Calculations on neutral Cu on the Cr site (CuCr) in CuInCrS<sub>4</sub> (Imma) (28-site supercell) with GGA-PBEsol yield a density of states within about 0.4 eV of the Fermi level of 0.615 states/eV per atom, a spin polarisation near the Fermi level of 32.76 %, a net spin moment of the cell of 6.099 μB and a largest spin moment on one atom of 2.466 μB.

Calculations on a (100) slab of SrRh<sub>2</sub>SiAs (I4mm) (6.2 Å thin film) with r2SCAN+D3(BJ) yield a surface energy of 1.53 J/m2.

Calculations on Cl substituting for Te (next to 3 As) in Ge2As2Te5 (P-3m1) (20% Cl) with r2SCAN+rVV10 yield a calculated widest gap near the Fermi level of 0.427 eV and a calculated gap between filled and empty levels of 0.000 eV.

With HLE16, we obtain for a (100) slab of RbLiCl<sub>2</sub> (Cmcm) (10.2 Å thin film) an ionization potential of 7.57 eV.